First-principles data

bare amorphous Al2O3, reaction Ru(tmm)(CO)3 → Ru(tmm)(CO)2* + CO (Ru(tmm)(CO)3 = tricarbonyl(trimethylenemethane)ruthenium), 1.11 nm² cell, gas at 10 Pa
functional: transition-state theory on ωB97M-V//r2SCAN+rVV10
remark: r2SCAN+rVV10 missed its lab check on sticking probabilities; one patch of a glass that a learned potential made; the adsorbed molecule has a nearly broken bond
log10 of the site-normalized net reaction rate in s⁻¹ at 150 °C, with competing channels neglected: 0.7
log10 of the site-normalized net reaction rate in s⁻¹ at 250 °C, with competing channels neglected: 1.6
log10 of the site-normalized net reaction rate in s⁻¹ at 350 °C, with competing channels neglected: 1.4
log10 of the site-normalized net reaction rate in s⁻¹ at 450 °C, with competing channels neglected: 1.3